First-principles data

r2SCAN+rVV10 run on Ba₆SeS₅ (space group C2/m) finished: mean on-site force constant Φ_ii of Ba = 72 N/m, mean on-site force constant Φ_ii of Se = 67 N/m, mean on-site force constant Φ_ii of S = 60 N/m
r2SCAN+U run on wurtzite MnO (space group P63mc) finished: mean on-site force constant Φ_ii of Mn = 157 N/m, mean on-site force constant Φ_ii of O = 165 N/m
r2SCAN+U run on Cs₂V₄O₉ (space group P4₂/m) finished: mean on-site force constant Φ_ii of Cs = 29 N/m, mean on-site force constant Φ_ii of V = 570 N/m, mean on-site force constant Φ_ii of O = 245 N/m
r2SCAN meta-GGA run on AgInSe2 (space group R-3m) finished: mean on-site force constant Φ_ii of Ag = 30 N/m, mean on-site force constant Φ_ii of In = 87 N/m, mean on-site force constant Φ_ii of Se = 71 N/m
r2SCAN meta-GGA run on LaO(O₂) (space group Cmcm) finished: mean on-site force constant Φ_ii of La = 185 N/m, mean on-site force constant Φ_ii of O = 202 N/m
r2SCAN+rVV10 run on CuInSiTe₄ (space group I-4) finished: mean on-site force constant Φ_ii of Cu = 68 N/m, mean on-site force constant Φ_ii of In = 115 N/m, mean on-site force constant Φ_ii of Si = 177 N/m, mean on-site force constant Φ_ii of Te = 115 N/m
r2SCAN meta-GGA run on Be₂SeS (space group P-4m2) finished: mean on-site force constant Φ_ii of Be = 136 N/m, mean on-site force constant Φ_ii of Se = 190 N/m, mean on-site force constant Φ_ii of S = 179 N/m
r2SCAN+U run on Ni₃TeO₈ (space group P2) finished: mean on-site force constant Φ_ii of Ni = 328 N/m, mean on-site force constant Φ_ii of Te = 608 N/m, mean on-site force constant Φ_ii of O = 219 N/m
r2SCAN meta-GGA run on NiAs-type CoSb (space group P63/mmc) finished: mean on-site force constant Φ_ii of Co = 136 N/m, mean on-site force constant Φ_ii of Sb = 145 N/m
r2SCAN meta-GGA run on BaRhF₅ (space group P2₁2₁2₁) finished: mean on-site force constant Φ_ii of Ba = 81 N/m, mean on-site force constant Φ_ii of Rh = 613 N/m, mean on-site force constant Φ_ii of F = 134 N/m
r2SCAN meta-GGA run on CdAl₄O₇ (space group C2/c) finished: mean on-site force constant Φ_ii of Cd = 140 N/m, mean on-site force constant Φ_ii of Al = 447 N/m, mean on-site force constant Φ_ii of O = 296 N/m
r2SCAN meta-GGA run on Li₂CdGeS₄ (space group Pmn2₁) finished: mean on-site force constant Φ_ii of Li = 49 N/m, mean on-site force constant Φ_ii of Cd = 91 N/m, mean on-site force constant Φ_ii of Ge = 268 N/m, mean on-site force constant Φ_ii of S = 135 N/m